Within DD-RSH-CAM, Fe_i in In4AsP3 (P-43m, cubic) (chemically ordered alloy) (remark: this charge state isn't settled) is found to have a distance from the Fe atom to its nearest neighbour, P (charge +2) of 2.47 Å.